DFT results

Crystal & System & Method & Remark & ⁷¹Ga quadrupolar coupling constant C_Q [MHz] & EFG tensor asymmetry \\
\hline
InGaZnO$_4$ (amorphous) & Ga atom (bonded to 4 O; 3.08 Å from the defect) at an O vacancy holding one H (charge -1; as H on metal; the missing O was bonded to 2 Ga and 1 Zn; nearest metals Ga at 1.9 Å, Zn at 2.1 Å, Ga at 2.7 Å, Ga at 3.1 Å and Zn at 3.4 Å) & r²SCAN & such values missed their lab check; a learned potential made the glass; it may ionize in a larger cell; metals trap two of the electrons, and in HSE06 such forms are almost never as stable as charge +1 & -13.9 & 0.63 \\